Calculated properties

[RPBE//rev-vdW-DF2] reaction Mo((CH3)3CN)2(N(CH3)2)2* → Mo(CH3C(CH2)(CH3)N)((CH3)3CN)(N(CH3)2)2* + H* on Mo(321) precovered with 7.8 H per nm², cell cross-section 1.67 nm^2: energy of the transition state relative to the gas-phase reactant = 0.84 eV, energy of the transition state less that on the clean surface, both relative to the gas = 1.00 eV
[vdW-DF2] 1,1,2,3,4,4-hexafluorobuta-1,3-diene on clean tantalum (110), coverage 0.81 per nm², reacted: split into 4 × F (on Ta) and C4F2 (on Ta), 4 C-F bonds opened (remark: the same calculation in r2SCAN+rVV10 missed its lab check; other products may be lower): reactive adsorption energy from the gas (negative if exothermic) = -13.59 eV